crystal	symmetry	theory	remark	formation energy per atom [eV atom⁻¹]
W2Nb2CN	P3m1	WC	doubtful: it includes the strain energy of another functional's geometry	-0.40